Computed values

PBEsol gives a substitutional Hf impurity at the La site in KLaTi2O6 [P4/mmm, tetragonal] (1/4 substitution) (remark: doubtful: the cell's symmetry or starting geometry may have kept it from a lower structure) a substitution energy of 2.9 eV.
r²SCAN predicts that Se substituting for As (site 2 of 4) in GaAl4PAs4 [R3m] (1 in 16) (remark: doubtful: it includes the strain energy of another functional's geometry) has a substitution energy of 0.6 eV.
MACE-MPA-0 (machine-learned potential) gives a substitutional B impurity at the C site in Ti2CN [P4/mmm, tetragonal] (1/8 substitution) a substitution energy of 1.2 eV.
PBEsol predicts that Al substituting for Si in Ge3Si3N8 [P-6] (1 in 6) has a substitution energy of 1.4 eV.
MACE-MPA-0 (machine-learned potential) predicts that a substitutional Bi impurity at the Te site (site 1 of 4) in ordered Sn0.2Ge0.8Se0.2Te0.8 [Cm, monoclinic] (1/12 substitution) has a substitution energy of 0.9 eV.
PBEsol gives a substitutional C impurity at the N site (site 2 of 4) in Si2GeN4 [P21/m, monoclinic] (1/16 substitution) a substitution energy of 3.5 eV.
PBE predicts that a substitutional S impurity at the Bi site in Ca3TiCBi2 [P-6m2, hexagonal] (1/8 substitution) (remark: doubtful) has a substitution energy of -1.5 eV.
PET-OMat-S+D3(BJ) (machine-learned potential) gives a substitutional Cr impurity at the W site (next to 6 Se) in WSSe [P-6m2, hexagonal] (1/12 substitution) a substitution energy of 0.2 eV.
PBEsol predicts that a substitutional Ti impurity at the Zr site (site 2 of 3) in HfZr5N6 [P-1, triclinic] (1/10 substitution) has a substitution energy of 0.4 eV.
PBEsol gives Bi substituting for Ge in Si6C5Ge [P1] (1 in 4) a substitution energy of 3.1 eV.
MACE-MPA-0 (machine-learned potential) predicts that a substitutional Sb impurity at the Cu site in SnCuO2 [P4mm, tetragonal] (1/8 substitution) (remark: doubtful: it includes the strain energy of another functional's geometry) has a substitution energy of -1.9 eV.
rSCAN predicts that Bi substituting for Se in 1T-PtSe2 [P-3m1] (under +1.6% of biaxial strain in the (0001) plane, 1 in 18) (remark: doubtful: it includes the strain energy of another functional's geometry) has a substitution energy of 0.1 eV.